Calculated properties

An S atom (bonded to 2 O, and to Mo of the surface) of intact adsorbed SO2 on Mo(110) (clean surface) (coverage 0.89 × 10¹⁴ cm⁻²) was studied in RPBE ΔSCF on r²SCAN+rVV10 geometries (remark: at best metastable, as a reacted form is lower), where its core-level S 2p3/2 binding energy (from the Fermi level, calibrated to one measured line) equals 164.18 eV. A surface S atom (bonded to 2 H; donating 2 H bonds to S; 1.9 Å above the adsorbate-free surface's top heavy atom) beside reacted EtSH (bonded to the surface, from which H2S came loose) on zinc-blende ZnS(110), with one H2S for each top Zn, a third of them split into SH and H (coverage 0.82 per nm²) was studied in r²SCAN ΔSCF on r²SCAN+rVV10 geometries (remark: its lab check passed, but had no case like this; the surface is metastable, as it has a lower form; other products may be lower), where its core-level S 2p3/2 binding energy (from the vacuum level of the adsorbate-free surface, calibrated to one measured line) equals 168.15 eV, its core-level S 2p3/2 binding-energy shift (relative to the substrate's own line) equals 1.78 eV, its initial-state part of the S 2p3/2 shift (relative to the substrate's own line) equals 0.25 eV and its final-state (screening) part of the S 2p3/2 shift (relative to the substrate's own line) equals 1.53 eV. An added S atom (bonded to 3 O at 1.50 to 1.51 Å and 1 In at 2.68 Å; 2.2 Å into the amorphous HfO2 from the interface) at an O vacancy with added S (charge +6; 2.2 Å into the amorphous HfO2 from the interface) in a stack of a-HfO2/a-In2O3 stack was studied in PBEsol ΔSCF on HSE06 geometries (remark: atoms' shifts narrowly missed their lab check; one small model of the interface; includes a wider rearrangement of the stack), where its core-level S 2p3/2 binding energy (from the valence band maximum of amorphous In2O3, calibrated to one measured line) equals 166.65 eV. Within r²SCAN ΔSCF on r²SCAN+rVV10 geometries, an S atom (in SH; bonded to H, and to 2 Ga of the surface) of reacted H2S (split into SH (on Ga) and H (on O)) on bare β-Ga2O3(010) (coverage 0.73 per nm²) (remark: its lab check passed, but had no case like this; the surface is metastable, as it has a lower form; other products may be lower) is found to have a core-level S 2p3/2 binding energy (from the vacuum level of the adsorbate-free surface, calibrated to one measured line) of 168.97 eV. Within HSE06 ΔSCF, an added S atom (bonded to 3 In at 2.47 to 2.58 Å and 1 Zn at 2.56 Å; 1.5 Å into the amorphous InGaZnO4 from the interface) at an O vacancy with added S (charge 0; 1.5 Å into the amorphous InGaZnO4 from the interface) in a stack of a-SiO2/a-InGaZnO4 stack (remark: atoms' shifts narrowly missed their lab check; one small model of the interface) is found to have a core-level S 2p3/2 binding energy (from the valence band maximum of amorphous InGaZnO4, calibrated to one measured line) of 159.75 eV. An S atom (in C6H17HfN2S; bonded to H and Hf; accepting an H bond from O) of the adsorbed product of the step O-Hf(NEtMe)3* + H2S → O-Hf(NEtMe)2(SH)* + HNEtMe (earlier: Hf(NEtMe)4 binds at O-H and loses NEtMe as HNEtMe) on α-cristobalite SiO2(101) with 4.9 single silanols per nm² (coverage 0.61 per nm²) was studied in r²SCAN ΔSCF on r²SCAN+rVV10 geometries (remark: its lab check passed, but had no case like this; the product may have lower forms), where its core-level S 2p3/2 binding energy (from the vacuum level of the adsorbate-free surface, calibrated to one measured line) equals 167.50 eV. Within PBEsol ΔSCF on r²SCAN+rVV10 geometries, an S atom (bonded to H and C, and to Cu of the surface) of intact adsorbed HexSH on Cu(111) (clean surface) (coverage 0.67 × 10¹⁴ cm⁻²) (remark: its lab check passed, but had no case like this) is found to have a core-level S 2p3/2 binding energy (from the Fermi level, calibrated to one measured line) of 163.53 eV. An S atom (in SH; bonded to H, and to 2 Ti of the surface) of the adsorbed product of the step H2S → SH* + H* (H2S dissociates at a bond to H) on clean TiN(100) slab (coverage 0.86 × 10¹⁴ cm⁻²) was studied in RPBE ΔSCF on r²SCAN+rVV10 geometries (remark: its lab check passed, but had no case like this; the product may have lower forms), where its core-level S 2p3/2 binding energy (from the Fermi level, calibrated to one measured line) equals 161.81 eV. An S atom (bonded to 2 H, and to Ti of the surface; donating 2 H bonds to O) of intact adsorbed H2S on bare TiO2 anatase (101) surface (coverage 0.86 × 10¹⁴ cm⁻²) was studied in r²SCAN ΔSCF on r²SCAN+rVV10 geometries (remark: its lab check passed, but had no case like this), where its core-level S 2p3/2 binding energy (from the vacuum level of the adsorbate-free surface, calibrated to one measured line) equals 169.28 eV. Within PBEsol ΔSCF on r²SCAN+rVV10 geometries, an S atom (in SH; bonded to H, and to Al of the surface; accepting an H bond from O) of reacted H2S (split into SH (on Al) and H (on O)) on OH-terminated α-Al2O3(1-102) with terminal and bridging OH densities of 4.1 and 4.1 nm⁻², respectively (coverage 0.82 × 10¹⁴ cm⁻²) (remark: its lab check passed, but had no case like this; other products may be lower) is found to have a core-level S 2p3/2 binding energy (from the vacuum level of the adsorbate-free surface, calibrated to one measured line) of 166.71 eV. Within r²SCAN ΔSCF on HSE06 geometries, an added S atom (bonded to 1 Si at 2.04 Å; 0.4 Å into the amorphous SiO2 from the Si0.75Ge0.25/SiO2 interface at the channel's upper face) at a Si dangling bond (backed by one Ge, one O and one Si) with added S (charge -1; 0.2 Å into the Si0.75Ge0.25 from the Si0.75Ge0.25/SiO2 interface at the channel's upper face) in a stack of HfO2/SiO2 bilayer on (001)-oriented Si0.75Ge0.25 epitaxially strained to the Si lattice (remark: atoms' shifts narrowly missed their lab check; one small model of the interface; the alloy is an ordered stand-in) is found to have a core-level S 2p3/2 binding energy (from the valence band maximum of Si0.75Ge0.25, calibrated to one measured line) of 159.52 eV. Within RPBE ΔSCF on r²SCAN+rVV10 geometries, an S atom (bonded to 4 F, and to Ir of the surface) of intact adsorbed SF4 on Ir(111)-(2×2) with 0.25 ML of O in fcc sites (coverage 0.98 × 10¹⁴ cm⁻²) (remark: its lab check passed, but had no case like this; at best metastable, as a reacted form is lower) is found to have a core-level S 2p3/2 binding energy (from the Fermi level, calibrated to one measured line) of 168.13 eV.